DFT results

formula  system  theory  remark  result
Si(100) (2×1) reconstructed surface with every dimer atom capped by one Cl  reaction Cl* + BuSH → SBu* + HCl (BuSH = butanethiol), surface cell area 1.18 nm²  r2SCAN+rVV10  not checked against measurements  reaction energy (from the separated reactants to the adsorbed products) 0.08 eV; reaction energy (from the separated reactants to the separated products) 0.10 eV; desorption energy of the gaseous product 0.03 eV
amorphous SiO2 with 4.1 OH per 100 Å² of surface  reaction O-H* + Ru(tmm)(CO)3 → O-Ru(CO)3(tmm·H)* (Ru(tmm)(CO)3 = tricarbonyl(trimethylenemethane)ruthenium) at a full inhibitor layer of CF3COOH (bound by CF3COOH + OH* → C2O2F3* + H2O; 3.4 per nm²), surface cell area 1.45 nm²  ωB97M-V//r2SCAN+rVV10  not checked against measurements; one patch of a glass that a learned potential made; the slab has a lower form  reaction energy (from the separated reactants to the adsorbed products) 0.91 eV
bare Ru(0001) slab  reaction Ru(tmm)(CO)3 → Ru(tmm)(CO)2* + CO* (Ru(tmm)(CO)3 = tricarbonyl(trimethylenemethane)ruthenium) at a full inhibitor layer of benzenethiol (bound by PhSH → C6H5* + S* + ½ H2; 1.9 per nm²), surface cell area 1.57 nm²  rev-vdW-DF2//r2SCAN+rVV10  not checked against measurements; the inhibitors move aside, over an unknown barrier  reaction energy (from the separated reactants to the adsorbed products) -0.99 eV
bare Mo(110)  reaction Mo(CO)6 → Mo(CO)5* + CO* at a full inhibitor layer of trimethoxy(propyl)silane (bound by Si(nPr)(OMe)3 → SiC5H13O2* + CH2O* + ½ H2; 2.0 per nm²), 1.54 nm² cell  r2SCAN+rVV10  not checked against measurements; other bonds change too; the inhibitors move aside, over an unknown barrier  reaction energy (from the separated reactants to the adsorbed products) -2.87 eV
elementary step SiBr2I* + * → SiBr2* + I* on TaSi2(10-12) with Si termination  -  rev-vdW-DF2  not checked against measurements; the surface itself rearranges  reaction energy (each species adsorbed separately) -0.37 eV
SiI2CH3* → CH3* + SiI2* step on the Si-terminated ZrSi2(021) slab (bulk axes ordered c < a < b)  -  r2SCAN+rVV10//rev-vdW-DF2  not checked against measurements  reaction energy (each species adsorbed separately) -0.33 eV
bare W(110) slab  reaction AlMe3 → AlMe2* + Me* (AlMe3 = trimethylaluminium) at a full inhibitor layer of bis(dimethylamino)dimethylsilane (bound by SiMe2(NMe2)2 → SiC4H12N* + C2H6N*; 1.3 per nm²), less one molecule per cell,, surface cell area 1.48 nm²  optB88-vdW//r2SCAN+rVV10  not checked against measurements  reaction energy (from the separated reactants to the adsorbed products) -1.94 eV
amorphous HfO2 with 6.7 OH per nm²  reaction [C2H3O2]* + HfCp2Me2 → Me* + [C2H3O2]Hf(C5H5)2Me* (HfCp2Me2 = bis(cyclopentadienyl)dimethylhafnium) at a full inhibitor layer of acetic acid (bound by AcOH + OH* → C2H3O2* + H2O; 6.7 per nm²), 1.19 nm² cell  ωB97M-V//r2SCAN+rVV10  not checked against measurements; one patch of a glass that a learned potential made  reaction energy (from the separated reactants to the adsorbed products) 0.83 eV
reaction Mo(PF3)* → Mo* + PF3* on Si-terminated tetragonal MoSi2(112)  -  r2SCAN+rVV10//rev-vdW-DF2  this method puts whole depositions too far uphill  reaction energy (each species adsorbed separately) 1.28 eV
decomposition of surface-bound CH2CCCHCHCH to surface-bound CH2CCCHCHC and hydrogen adatom on Rh(211)  -  RPBE//rev-vdW-DF2  not checked against measurements  reaction energy (each species adsorbed separately) -0.30 eV
decomposition C2H5* → CH3CH* + H* over Si-terminated PtSi(011), indexed with b < a < c  -  r2SCAN+rVV10//rev-vdW-DF2  not checked against measurements  reaction energy (each species adsorbed separately) 0.75 eV
clean TiN(100) surface  reaction [C4H3S]* + MoO2Cl2 → Cl* + [C4H3S]MoO2Cl* at a full inhibitor layer of thiophene (bound by thiophene → C4H3S* + ½ H2; 3.9 per nm²), surface cell area 1.78 nm²  rev-vdW-DF2//r2SCAN+rVV10  not checked against measurements; its electronic state is in doubt; other bonds change too  reaction energy (from the separated reactants to the adsorbed products) -1.82 eV
Si(001) 2×1 surface without co-adsorbates  reaction H* + H* → H2(g) (recombinative desorption) at facing atoms of two dimer rows (Si-H and Ge-H), 2.36 nm² supercell  rev-vdW-DF2//r2SCAN+rVV10  not checked against measurements; a bare dimer is flat rather than buckled in some state; a state with two lone dangling bonds may have a lower, spin-polarized form; its electronic state is in doubt  reaction energy (to the adsorbed products, before desorption) 1.62 eV
reaction Si(CH3)3(N(C(CH3)(NCH3))(CH3))* → Me-amd* + Si(CH3)3* on Ir(111)  Me-amd: N,N'-dimethylacetamidinate  rev-vdW-DF2  not checked against measurements  reaction energy (each species adsorbed separately) -1.03 eV
bare Cu(111) slab  reaction MoCl5 → MoCl4* + Cl* at a full inhibitor layer of butylphosphonic acid (bound by BuPO3H2 → PC4H10O3* + ½ H2; 5.4 per nm²), less one molecule per cell,, surface cell area 1.48 nm²  r2SCAN+rVV10  not checked against measurements; the inhibitors move aside, over an unknown barrier; the reference layer relaxed to a lower form  reaction energy (from the separated reactants to the adsorbed products) -1.82 eV
HCl* dissociation to Cl* and H* on δ-Ni2Si(100) with Ni termination (indexed with b < a < c)  -  optB88-vdW//rev-vdW-DF2  not checked against measurements  reaction energy (each species adsorbed separately) -1.04 eV
β-Si3N4(0001) bearing 6.0 NH2 groups and 6.0 NH groups per nm²  reaction Hf-N-H* + WF6 → Hf-N-WF5* + HF (next cycle's ligand exchange; following N-H* + HfCl4 → N-HfCl3* + HCl and then N-HfCl3* + NH3 → N-HfCl2(NH2)* + HCl and then N-HfCl2(NH2)* + NH3 → N-HfCl(NH2)2* + HCl and then N-HfCl(NH2)2* + NH3 → N-Hf(NH2)3* + HCl; the grafted Hf is bonded to one N and two NH2 of the surface), 1.50 nm² supercell  HSE06-D3(BJ)//r2SCAN+rVV10  not checked against measurements; other bonds change too  reaction energy (from the separated reactants to the separated products) -1.90 eV; reaction energy (from the separated reactants to the adsorbed products, before desorption) -2.20 eV; desorption energy of the gaseous product 0.30 eV
Mo(NH2)(HI)I* → Mo(NH2)I* + HI* on the Mo/N-terminated β-Mo2N(001) surface  -  optB88-vdW//rev-vdW-DF2  this method puts whole depositions too far uphill; the program warned about an electronic state  reaction energy (each species adsorbed separately) -0.07 eV
surface reaction Rh(CH3C(CH2)CH3)(PF3)2(ads) → Rh(PF3)2(ads) + CH3C(CH2)CH3(ads) on RhAl(110) with mixed Al/Rh termination  -  rev-vdW-DF2  this method puts whole depositions too far uphill; a bond is so stretched that an adsorbate may be little more than its pieces  reaction energy (each species adsorbed separately) -0.54 eV
amorphous Al2O3 with 7.2 OH per 100 Å² of surface  reaction O-H* + EtI → O-C2H5* + HI (EtI = iodoethane), surface cell area 1.11 nm²  ωB97M-V//r2SCAN+rVV10  not checked against measurements; one patch of a glass that a learned potential made; other bonds change too; the slab has a lower form  reaction energy (from the separated reactants to the adsorbed products) 0.15 eV; reaction energy (from the separated reactants to the separated products) 0.32 eV; desorption energy of the gaseous product 0.18 eV
surface step CCHCH2O* + O* → CCHCHO* + OH* on the (0001) face of cobalt  -  rev-vdW-DF2  not checked against measurements  reaction energy (each species adsorbed separately) 0.08 eV